First-principles data

When the point defect $\mathrm{Cu_{Rh}}$ in SrMgRh$_{4}$ (space group F-43m, no. 216) (with 6.25% copper) is calculated with HSE06 hybrid DFT (remark: doubtful: the average over energy may be far from the value at the Fermi level itself, and can even change the other way), the density of states within about 0.4 eV of the Fermi level is 0.502 states/eV per atom.

When Sb substituting for Ge (site 2 of 3) in SnGe3Si10 (space group R3m) (1 in 9) is calculated with HSE06 hybrid DFT, the density of states within about 0.4 eV of the Fermi level is 0.142 states/eV per atom.

When FeSn$_{2}$ (space group I4/mcm, no. 140) is calculated with r2SCAN+rVV10 (remark: not the ground state), the density of states within about 0.4 eV of the Fermi level is 0.479 states/eV per atom, the spin polarisation near the Fermi level is -20.42 % and the largest spin moment on one atom is 2.416 μB. When FeSn2 (I4/mcm) is measured, the ordered moment is 1.6 μB (tetragonal, for Fe, neutron diffraction).

We ran r2SCAN meta-GGA on the point defect $\mathrm{Ge_{Sn}}$ (site 3 of 6) in AuCuSn$_{2}$ (space group P1, no. 1) (sublattice concentration 1/12) and found that its density of states within about 0.4 eV of the Fermi level is 0.354 states/eV per atom.